Calculated properties

We ran r2SCAN with HSE06 band edges on the Mg$_{\mathrm{La}}$ defect in LaGaOS$_2$ (space group Pbcm) and found that its transition level ε(+/-) measured from the VBM is 0.81 eV and its transition level ε(+/-) measured down from the CBM is 2.23 eV.

When the V$_{\mathrm{Ga}}$ defect in wurtz-stannite AgCd$_2$GaS$_4$ is calculated with r2SCAN with HSE06 band edges (remark: further charges may be stable), the transition level ε(3+/2+) measured from the VBM is 0.16 eV, the transition level ε(3+/2+) measured down from the CBM is 2.06 eV, the transition level ε(2+/+) measured from the VBM is 0.31 eV, the transition level ε(2+/+) measured down from the CBM is 1.91 eV, the transition level ε(+/-) measured from the VBM is 1.05 eV and the transition level ε(+/-) measured down from the CBM is 1.17 eV.

We ran HSE06 on an Al$_{\mathrm{Si}}$-V$_{\mathrm{Si}}$ pair in 4H-SiC (remark: Al_Si–v_Si can rearrange into a lower defect; v_Si can rearrange into a lower defect) and found that its binding energy of the complex (energy released on pairing) for Al$_{\mathrm{Si}}^{-}$ + V$_{\mathrm{Si}}^{-}$ -> (Al$_{\mathrm{Si}}$-V$_{\mathrm{Si}}$)$^{2-}$ is -0.54 eV and its binding energy of the complex (energy released on pairing) for Al$_{\mathrm{Si}}^{-}$ + V$_{\mathrm{Si}}^{2-}$ -> (Al$_{\mathrm{Si}}$-V$_{\mathrm{Si}}$)$^{3-}$ is -0.82 eV.

When Ga vacancy diffusion in Ga$_2$O$_3$ (β-phase, -3 charge state) is calculated with RPA+ on r2SCAN's orbitals (remark: In 90 sites r2SCAN's value is 1.57 eV, so it may not be converged with the cell's size; not checked against measurements), the activation energy for one nearest-neighbor hop (3.04 Å) is 1.16 eV.

We ran HSE06 on an O$_{\mathrm{S}}$-Ta$_{\mathrm{W}}$ pair in tungstenite (WS$_2$) (space group P6$_3$/mmc) and found that its binding energy of the complex (energy released on pairing) for E$_F$ at the VBM is 0.23 eV, its binding energy of the complex (energy released on pairing) for E$_F$ at midgap is 0.23 eV, its binding energy of the complex (energy released on pairing) for E$_F$ at the CBM is 0.23 eV and its binding energy of the complex (energy released on pairing) for neutral defects is 0.23 eV.

When the V$_{\mathrm{H}}$ defect in CH$_{10}$AlFN$_2$O$_6$P$_2$ (space group Cmcm) (8f (0, 0.52, 0.63)) is calculated with r2SCAN+rVV10 with HSE06 band edges, the ZPL position for hole capture by a center of charge -1 is 4.04 eV, the relaxation energy E$_{rel}$ (hole capture, initial charge -1) is 1.17 eV, the average phonon energy ⟨ħω⟩ for hole trapping at a defect of charge -1 is 108 meV, the lower bound on the electron–phonon coupling strength (Huang–Rhys S) for hole capture at defect charge -1 is 10.8, the classical energy barrier for hole capture by multiphonon emission at charge -1 is 1.77 eV and the E$_{em}$ (radiative h⁺ capture, initial charge -1) is 2.87 eV.

When P interstitial migration in YOF (rhombohedral, -1 charge state) is calculated with RPA+ on HSE06's orbitals (remark: this method missed its lab check), the energy barrier for migration in three dimensions is 1.19 eV.

We ran r2SCAN with HSE06 band edges on a substitutional neodymium impurity at the silver site in trigonal AgScSe2 (space group P-3m1, #164) (growth conditions most conducive to defect formation) (remark: further charges may be stable) and found that its E$_{form}$ at the VBM (q = +2) is 0.14 eV, its E$_{form}$ at the VBM (q = +1) is 1.60 eV and its E$_{form}$ at the VBM (q = 0) is 3.10 eV.

When a dilute Mn impurity in TiAl$_3$ (space group I4/mmm) is calculated with r2SCAN (remark: it replaces Ti; with a chemical potential of -1.75 eV for the replaced atom), the E$_{sol}$ relative to the pure solute element is -0.58 eV.

We ran r2SCAN on the (010) surface of Zr3NiPt2ZnAl2 (space group Amm2) (ending in half a plane of Al over ZrNiZn) and found that its work function Φ is 4.05 eV.

We ran r2SCAN with HSE06 band edges on the C$_{\mathrm{P}}$ defect in KSi$_2$P$_3$ (space group C2/c) (8f (0.15, 0.32, 0.82)) (remark: further charges may be stable) and found that its transition level ε(0/-) measured from the VBM is 0.79 eV and its transition level ε(0/-) measured down from the CBM is 0.89 eV.

When Al on Y's site in YAlTeO6 (space group P-31c) is calculated with r2SCAN with HSE06 band edges (remark: further charges may be stable), the number of unpaired electrons per defect of charge +1 is 1 and the number of unpaired electrons per defect of charge 0 is 0.00.

When the Rh$_2$Al$_5$(0001) surface (space group P6$_3$/mmc) (terminated by a half layer of Al, with 3 Al beneath) is calculated with r2SCAN, the work function Φ is 3.78 eV.

When the (10-1) surface of Sr2GdSbO6 (space group P21/c) (ending in O over O and O, from the bulk band edges) is calculated with HSE06, the electron affinity is 1.25 eV.

We ran r2SCAN on the Ir–Sr exchange defect in 3C-SrIrO$_3$ (charge: 0) and found that its defect formation energy E$_{form}$ of a closely spaced antisite pair is 3.48 eV.

We ran r2SCAN+rVV10 with HSE06 band edges on the N$_{\mathrm{Te}}$ defect in ordered Mg$_{0.5}$Cd$_{0.5}$Te (space group Cm) (on the 2a site, fractional coordinates 0.81, 0, 0.93) (remark: further charges may be stable) and found that its ZPL (e⁻ capture at q = 0) is 2.19 eV.